Simulation summary

formula & case & method & remark & intrinsic-atomic-orbital (IAO) charge of O (ground state) [e] \\
\hline
HfO2/Ge(001) & O atom (bonded to 1 Ge at 1.75 Å and 1 Hf at 2.10 Å with an angle of 155°; 3.2 Å from the defect's centre; 0.6 Å into the amorphous HfO2 from the interface) at a Ge dangling bond (backed by three Ge) with added F (charge 0; 0.1 Å into the amorphous HfO2 from the interface) in a stack & HSE06 & one small model of the interface; includes a wider rearrangement of the stack; atoms move off their sites & -0.82 \\